Computed values

Al$_{2}$InGaO$_{6}$ (space group R3) | PBEsol (remark: doubtful: it includes the strain energy of another functional's geometry) | formation energy -2.39 eV per atom
InAlO3 (space group Cm) | rSCAN (remark: doubtful: it includes the strain energy of another functional's geometry) | formation energy -2.47 eV per atom
In$_{3}$AsP$_{2}$ (space group Cc) | PBEsol | formation energy -0.20 eV per atom
KLiTaNbO6 (space group F-43m) | PBE (remark: doubtful: it includes the strain energy of another functional's geometry) | formation energy -2.57 eV per atom
phenacite-type Ge$_{3}$N$_{4}$ | RPBE (remark: doubtful: it includes the strain energy of another functional's geometry) | formation energy 0.18 eV per atom [expt.: Ge3N4 (phase not stated): formation enthalpy -63 kJ/mol]
Co$_{3}$Ge$_{2}$ (space group P$\bar{6}$m2) | PBEsol | formation energy -0.16 eV per atom
Cd2I3Cl (space group R-3m), sheet, 1 layer | MS2 (remark: doubtful: it includes the strain energy of another functional's geometry) | formation energy -0.78 eV per atom
Pt$_{6}$GeSi$_{2}$ (space group P$\bar{6}$) | r2SCAN | formation energy -0.56 eV per atom
TaSnS$_{4}$ (space group P2/m) | LDA | formation energy -0.81 eV per atom
cubic KBH$_{4}$ (space group F$\bar{4}$3m) | PET-MAD-S 1.6 (machine-learned potential) | formation energy -0.42 eV per atom [expt.: formation enthalpy -227 kJ/mol, or -0.392 eV/atom (cubic, 298 K)]
LaScH4 (space group R-3m) | PET-OMat-S (machine-learned potential) | formation energy -0.59 eV per atom
InPdAu$_{3}$Sn$_{3}$ (space group Pm) | PBEsol | formation energy -0.19 eV per atom
BaPbZrSnO$_{6}$ (space group F$\bar{4}$3m) | SevenNet-l3i5 (machine-learned potential) | formation energy -2.31 eV per atom
Ba$_{2}$Ag$_{4}$HfZrO$_{8}$ (space group P$\bar{1}$) | PBEsol | formation energy -2.03 eV per atom
PbSiN$_{2}$ (space group P3m1) | LDA (remark: doubtful: it includes the strain energy of another functional's geometry) | formation energy -0.41 eV per atom
SrAuSi$_{3}$ (space group I4mm) | LDA (remark: doubtful: it includes the strain energy of another functional's geometry) | formation energy -0.49 eV per atom